crystal & space group & theory & result \\
\hline
Bi2Ir2Y7 & Imm2 & r2SCAN & NN Y–Ir separation 2.87 Å; NN Y–Bi separation 3.14 Å \\
BiNi4La2As3 & P-4m2 & r2SCAN & NN Ni–As separation 2.36 Å; NN Ni–Bi separation 2.54 Å; NN La–Ni separation 3.10 Å \\
LiSbS & P21/m & r2SCAN & NN Sb–S separation 2.44 Å; NN Li–S separation 2.46 Å \\
CoSi (cobalt monosilicide) & Pnma & r2SCAN & NN Co–Si separation 2.27 Å \\
CdMg & Pmma & r2SCAN & NN Mg–Cd separation 3.04 Å \\
Ga2(HPO3)3·4H2O & P2_1 & r2SCAN & NN H–O separation 0.98 Å; NN H–P separation 1.39 Å; NN P–O separation 1.52 Å; NN Ga–O separation 1.92 Å \\
Ti2(PO4)2(SeO4) & Cc & r2SCAN & NN P–O separation 1.52 Å; NN Se–O separation 1.62 Å; NN Ti–O separation 1.83 Å \\
AgRh2Ba5 & I4/mcm & r2SCAN & NN Ba–Rh separation 3.16 Å; NN Ba–Ag separation 3.70 Å \\
La2Pt3In5 & Cmc21 & r2SCAN & NN Pt–In separation 2.76 Å; NN La–Pt separation 2.89 Å \\
Co2La3CaO8 & Cm & r2SCAN+U & NN Co–O separation 1.88 Å; NN La–O separation 2.29 Å; NN Ca–O separation 2.36 Å \\
Ba4RhGa3 & Pmm2 & r2SCAN & NN Rh–Ga separation 2.48 Å; closest Ga–Ga contact distance 2.60 Å; NN Ba–Rh separation 3.24 Å; NN Ba–Ga separation 3.38 Å \\
ScCs2Te3O12 & R-3m & r2SCAN & NN Te–O separation 1.86 Å; NN Sc–O separation 2.08 Å; NN Cs–O separation 3.16 Å \\
NpSc3S6 & P2_1/m & r2SCAN & NN Sc–S separation 2.51 Å; NN Np–S separation 2.83 Å \\
CaMnO5As & P2_12_12_1 & r2SCAN+U & NN As–O separation 1.68 Å; NN Mn–O separation 1.85 Å; NN Ca–O separation 2.29 Å \\
Sn2CrKCl8 & P-1 & r2SCAN+U+rVV10 & NN Cr–Cl separation 2.34 Å; NN Sn–Cl separation 2.61 Å; NN K–Cl separation 3.06 Å \\
Sr6Te4O12Br4 & C2/m & r2SCAN & NN Te–O separation 1.85 Å; NN Sr–O separation 2.42 Å; NN Sr–Br separation 3.25 Å \\
NpNTe & P4/nmm & r2SCAN+rVV10 & NN Np–N separation 2.27 Å; NN Np–Te separation 3.23 Å \\
Pd6Au2In & C2/m & r2SCAN & NN Pd–Au separation 2.75 Å; closest Pd–Pd contact distance 2.75 Å; NN Pd–In separation 2.78 Å \\
Zn2RhY8 & C2/m & r2SCAN & NN Y–Zn separation 2.82 Å; NN Y–Rh separation 2.88 Å \\
Pu4Sb2AsN2 & C2/m & r2SCAN & NN Pu–N separation 2.19 Å; NN Pu–As separation 2.88 Å; NN Pu–Sb separation 3.29 Å \\
UMgNa2Te4 & P2/m & r2SCAN+rVV10 & NN Mg–Te separation 3.00 Å; NN U–Te separation 3.04 Å; NN Na–Te separation 3.17 Å \\
TiGe & Cmcm & r2SCAN & NN Ti–Ge separation 2.56 Å \\
ScNaK2F6 & I4/m & r2SCAN & NN Sc–F separation 2.01 Å; NN Na–F separation 2.24 Å; NN K–F separation 2.74 Å \\
CdErRbBr6 & P-31c & r2SCAN+rVV10 & NN Er–Br separation 2.77 Å; NN Cd–Br separation 2.78 Å; NN Rb–Br separation 3.36 Å \\
PdLi3 & Fm-3m & r2SCAN & closest Li–Li contact distance 2.66 Å; NN Li–Pd separation 2.66 Å \\
C17H14CuN3S & P-1 & r2SCAN+rVV10 & NN H–C separation 1.08 Å; NN N–C separation 1.17 Å; closest C–C contact distance 1.39 Å; NN C–S separation 1.64 Å; NN N–Cu separation 1.91 Å \\
C26H32Cd2N6O12 & P-1 & r2SCAN+rVV10 & NN H–O separation 0.98 Å; NN H–C separation 1.08 Å; NN C–O separation 1.26 Å; NN N–C separation 1.32 Å; closest C–C contact distance 1.39 Å; NN Cd–O separation 2.24 Å \\
Y4In5 & P63/mcm & r2SCAN & NN Y–In separation 3.06 Å; closest In–In contact distance 3.23 Å \\
Zn2Y8S & C2/m & r2SCAN & NN Y–S separation 2.73 Å; NN Y–Zn separation 2.95 Å \\
Ti2Pb2K2O7 & P-3 & r2SCAN & NN Ti–O separation 1.81 Å; NN Pb–O separation 2.20 Å; NN K–O separation 2.83 Å \\
SnNi14V & P4/mmm & r2SCAN & closest Ni–Ni contact distance 2.43 Å; NN Ni–Sn separation 2.52 Å; NN V–Ni separation 2.52 Å \\
CrLaF6 & Fm-3m & r2SCAN+U & NN Cr–F separation 1.91 Å; NN La–F separation 2.33 Å \\